According to GGA-PBEsol, a neutral oxygen vacancy defect (site 3 of 4) in Cs2V5O13 [I4mm, no. 107] (40-atom host supercell) (remark: doubtful: the moment doesn't fit the electron count, so bands are partly filled on this k-mesh) has a net spin magnetisation per cell of 3.398 μB and a largest atomic spin magnetic moment of 1.106 μB.
According to HSE12, WTiO4(110) surface [I4_1md, no. 109] (11.9 Å thick layer) has a computed band-gap energy of 0.00 eV.
At the r²SCAN+rVV10 level, Fe5PtPd3Ni [P4mm, no. 99] (remark: doubtful: it includes the strain energy of another functional's geometry) shows a formation enthalpy of -0.14 eV per atom.
According to r²SCAN+SOC, YAlSi2(10-11) surface [P-3m1, no. 164] (13.5 Å thick layer) (remark: doubtful: it includes the strain energy of another functional's geometry) has a surface energy γ of 1.44 J/m2.